Compound; Symmetry; System; Method; Remark; Result
Sr2MgAg; Fm-3m; Pb substituting for Mg, 1 in 8; DFT-HSE06; -; density of states within about 0.4 eV of the Fermi level 0.684 states/eV per atom
Ta2W3S9Se; R3m, #160; neutral vacancy on the tungsten sublattice (site 2 of 3), 45-atom supercell; DFT-HSE06; -; density of states within about 0.4 eV of the Fermi level 0.235 states/eV per atom
PtZn3 intermetallic; Pmmn, #59; platinum-site cobalt, 1 out of 8; DFT-HSE06; -; density of states within about 0.4 eV of the Fermi level 0.238 states/eV per atom
Ba3SrMg4; P4/mmm; -; DFT-r2SCAN; -; density of states within about 0.4 eV of the Fermi level 0.930 states/eV per atom
BaSrCaFeO6; F-43m, #216; neutral hydrogen in an interstitial position, 30-atom supercell; BEEF-vdW; -; "density of states within about 0.4 eV of the Fermi level 0.368 states/eV per atom; spin polarisation near the Fermi level -52.27 %; net spin moment of the cell 11 μB; largest spin moment on one atom 2.293 μB"
titanium cobalt silicide (TiCoSi); P-62m, #189; cobalt-site magnesium, 1 out of 9; DFT-r2SCAN; -; density of states within about 0.4 eV of the Fermi level 0.630 states/eV per atom
Ta3Mo2; I4/mmm; Mn substituting for Mo, 1 in 10; DFT (LDA); -; density of states within about 0.4 eV of the Fermi level 0.832 states/eV per atom
Hf4PtPd intermetallic; P4/mmm, #123; platinum-site aluminum, 1 out of 4; HISS; -; density of states within about 0.4 eV of the Fermi level 0.471 states/eV per atom
rhodium silicide (RhSi2); Cmce, #64; -; DFT (LDA); doubtful; density of states within about 0.4 eV of the Fermi level 0.333 states/eV per atom
ScIrGa intermetallic; Pnma, #62; gallium-site zinc, 1 out of 8; r²SCAN+SOC; -; density of states within about 0.4 eV of the Fermi level 0.511 states/eV per atom
Rh2ZnSn4 intermetallic; R-3m, #166; zinc-site silver, 1 out of 4; r²SCAN+SOC; -; density of states within about 0.4 eV of the Fermi level 0.396 states/eV per atom
Mn5Si3-type Y5Si3; -; silicon-site tin, 1 out of 12; DFT-r2SCAN; -; density of states within about 0.4 eV of the Fermi level 0.565 states/eV per atom
BaYB12; Fm-3m; neutral Y interstitial, 56-atom cell; DFT-HSE06; -; density of states within about 0.4 eV of the Fermi level 0.110 states/eV per atom
Sn4GeSi9; Cm; -; DFT-HSE06; -; density of states within about 0.4 eV of the Fermi level 0.135 states/eV per atom
yttrium titanium niobium germanide (Y2TiNbGe2); P-4m2, #115; -; DFT-PBEsol; -; density of states within about 0.4 eV of the Fermi level 0.855 states/eV per atom
TiNi3Ge2; P63/mmc; Sn substituting for Ge, 1 in 12; DFT (LDA); -; density of states within about 0.4 eV of the Fermi level 0.714 states/eV per atom
titanium zinc nitride (Ti3ZnN); R-3m, #166; -; SG4; -; density of states within about 0.4 eV of the Fermi level 0.710 states/eV per atom
PdIn2 intermetallic; I4/mcm, #140; neutral vacancy on the indium sublattice, 24-atom supercell; MS1; -; density of states within about 0.4 eV of the Fermi level 0.395 states/eV per atom
AgAl intermetallic; P3m1, #156; silver-site gold (site 3 of 3), 16.7% Au doping; MGGAC; -; density of states within about 0.4 eV of the Fermi level 0.305 states/eV per atom
barium gallium silicide (Ba3Ga4Si2); C2/m, #12; neutral silicon self-interstitial, 27-atom supercell; DFT-PBEsol; -; density of states within about 0.4 eV of the Fermi level 0.454 states/eV per atom
barium palladium gold germanide (Ba2Pd4AuGe3); P-4m2, #115; neutral vacancy on the germanium sublattice (4-fold site), 30-atom supercell; r²SCAN+SOC; -; density of states within about 0.4 eV of the Fermi level 0.451 states/eV per atom
RuGa intermetallic; P4/mmm, #123; gallium-site indium, 12.5% In-doped, under -1.5% (001) epitaxial strain; DFT (LDA); -; density of states within about 0.4 eV of the Fermi level 0.829 states/eV per atom
ZrS; P4/nmm; Ag substituting for Zr, 1 in 16; GFN1-xTB (tight binding); -; density of states within about 0.4 eV of the Fermi level 2.314 states/eV per atom
Co4Pd3; P3m1; -; HISS; doubtful: the cells may be in different spin or electronic states, so their differences needn't come from the stated change; "density of states within about 0.4 eV of the Fermi level 0.347 states/eV per atom; spin polarisation near the Fermi level -36.85 %; largest spin moment on one atom 2.317 μB"
hafnium niobium molybdenum nitride (HfNb4MoN6); R3, #146; nitrogen-site phosphorus (site 1 of 2), 1 out of 24; OFR2; -; density of states within about 0.4 eV of the Fermi level 0.225 states/eV per atom
titanium tantalum carbide (TiTaC2); I4_1/amd, #141; carbon-site oxygen, 1 out of 16; DFT-r2SCAN; -; density of states within about 0.4 eV of the Fermi level 0.263 states/eV per atom
Ti4CN3; Cmmm, #65; nitrogen-site fluorine (site 1 of 2), 8.33% F doping; DFT-HSE06; -; density of states within about 0.4 eV of the Fermi level 0.286 states/eV per atom
rhodium aluminum germanide (RhAl4Ge); I4_1/amd, #141; -; DFT-PBEsol; -; density of states within about 0.4 eV of the Fermi level 0.269 states/eV per atom
Sr2Ag6In intermetallic; P-3m1, #164; -; DFT (LDA); -; density of states within about 0.4 eV of the Fermi level 0.424 states/eV per atom
ytterbium platinum antimonide (YbPtSb); F-43m, #216; neutral antisite antimony on the platinum sublattice, 24-atom supercell; DFT-r2SCAN; doubtful; density of states within about 0.4 eV of the Fermi level 5.239 states/eV per atom
strontium rhodium copper antimonide (Sr2Rh4CuSb3); C222, #21; rhodium-site gold (site 1 of 3), 1 out of 12; DFT-PBEsol; -; density of states within about 0.4 eV of the Fermi level 0.641 states/eV per atom
zirconium platinum germanide (Zr6PtGe2); P31m, #157; neutral antisite platinum on the germanium sublattice, 27-atom supercell; r²SCAN+SOC; -; density of states within about 0.4 eV of the Fermi level 0.909 states/eV per atom